{"compound": "trigonal BeCdNCl", "space_group": "P3m1", "method": "PET-OMAD-S (machine-learned potential)", "lowest optical phonon at the zone centre (negative if imaginary) [cm⁻¹]": -85.34}